Calculated properties

r2SCAN+rVV10 predicts that the reaction AlMe* → Al* + Me* (further dissociation; following AlMe3 → AlMe2* + Me* and then AlMe2* → AlMe* + Me*; the grafted Al is bonded to four Mo of the surface) on bare Mo(110) surface (surface cell area 1.12 nm²) (remark: not checked against measurements) has a reaction energy (to the product, at the best site found) of -0.11 eV.

r2SCAN+rVV10//rev-vdW-DF2 gives the reaction cyclo[C(CC)CCC(CH3)(O)CHCH]* → CH3C(O)CHCHC(CC)CC* on Ru(10-11) (remark: not checked against measurements) a reaction energy (each species adsorbed separately) of -0.42 eV.